DFT-r2SCAN predicts that Ca₂RhZn₃ (P6₃/mmc) (remark: metallic, and in good metals electrons carry most of the heat) has a B/G ratio of 2.21, a compressional wave velocity of 4.44 km s⁻¹, a transverse sound velocity of 2.36 km s⁻¹, a Debye sound velocity v_D of 2.63 km s⁻¹, a θ_D of 296 K and a lower limit of lattice thermal conductivity of 0.72 W/mK.
DFT-r2SCAN gives BaZn₄Ge₃ (P4/mmm) (remark: metallic, and in good metals electrons carry most of the heat) a B/G ratio of 1.69, a compressional wave velocity of 4.26 km s⁻¹, a transverse sound velocity of 2.45 km s⁻¹, a Debye sound velocity v_D of 2.72 km s⁻¹, a θ_D of 298 K and a lower limit of lattice thermal conductivity of 0.69 W/mK.
DFT-r2SCAN gives SmPd₂Si₂ (I4/mmm) (remark: metallic, and in good metals electrons carry most of the heat) a B/G ratio of 2.25, a compressional wave velocity of 5.25 km s⁻¹, a transverse sound velocity of 2.78 km s⁻¹, a Debye sound velocity v_D of 3.10 km s⁻¹, a θ_D of 357 K and a lower limit of lattice thermal conductivity of 0.90 W/mK.
DFT-r2SCAN gives Ti₄CN₂ (Cmcm) (remark: metallic, and in good metals electrons carry most of the heat) a B/G ratio of 1.62, a compressional wave velocity of 9.38 km s⁻¹, a transverse sound velocity of 5.46 km s⁻¹, a Debye sound velocity v_D of 6.05 km s⁻¹, a θ_D of 821 K and a lower limit of lattice thermal conductivity of 2.3 W/mK.